DFT results

molybdenum phosphide MoP (P6̄m2), Ge impurity, rich limits set by the pure elements or spontaneous vacancies, ignoring other compounds by optB86b-vdW on r²SCAN geometries (remark: not checked against measurements) → equilibrium activation energy of diffusion as an interstitial, from its most stable site (Mo-rich) 7.33 eV, equilibrium activation energy of diffusion as an interstitial, from its most stable site (P-rich) 5.96 eV
niobium nitride NbN (P6̄m2), Ni impurity, rich limits set by the pure elements or spontaneous vacancies, ignoring other compounds by r2SCAN meta-GGA (remark: not checked against measurements) → equilibrium activation energy of diffusion as an interstitial, from its most stable site (Nb-rich) 6.24 eV, equilibrium activation energy of diffusion as an interstitial, from its most stable site (N-rich) 8.89 eV
zirconium silicide ZrSi₂ (Cmcm), Os impurity, rich limits set by the pure elements or spontaneous vacancies, ignoring other compounds by optB86b-vdW on r²SCAN geometries (remark: not checked against measurements) → equilibrium activation energy of diffusion as an interstitial, from its most stable site (Zr-rich) 3.65 eV, equilibrium activation energy of diffusion as an interstitial, from its most stable site (Si-rich) 3.65 eV
nickel silicide NiSi (Pnma), V impurity, rich limits set by the pure elements or spontaneous vacancies, ignoring other compounds by optB86b-vdW on r²SCAN geometries (remark: not checked against measurements) → equilibrium activation energy of diffusion as an interstitial, from its most stable site (Ni-rich) 3.49 eV, equilibrium activation energy of diffusion as an interstitial, from its most stable site (Si-rich) 4.04 eV